First-principles data

- [GaCl$_4$]⁻(aq), four-coordinate tetrahedral, total spin 0: B3LYP-D4/C-PCM with no outer waters Ga–Cl bond length 2.219 Å